| crystal | symmetry | case | method | calculated smallest direct gap [eV] | experimental value |
|---|---|---|---|---|---|
| (110) cubic gallium monoarsenide surface | - | 4.1 Å thick film | DFT-PBEsol | 1.849 | bulk GaAs (sphalerite, F-43m): band gap 1.42 eV (298 K) |
| GST-124 | R3m | 2D sheet, 1L | hybrid DFT (HSE06) | 0.680 | - |
| (111) cubic barium difluoride surface | - | 7.2 Å thick film | HSE06@PBE | 8.047 | bulk BaF2 (fluorite, Fm-3m): smallest direct gap 11.0 eV (single crystal, Γ15-Γ1 interband transition, above exciton peak, reflection spectra) |
| Al2PAs | P3m1 | - | HSE06@PBE | 2.598 | - |
| InGaSe2 | Cm | sheet, 1 layer | PBE+D3(BJ) | 1.823 | - |
| (010) Sc3Al2N5 surface | Immm | 8.9 Å thick film | DFT-PBEsol | 0.641 | - |
| (100) scandium orthotantalate surface | Cmmm | 10.0 Å thick film | DFT-PBE | 0.378 | - |
| KMgSb | P4/nmm | - | HSE06@PBE | 1.863 | - |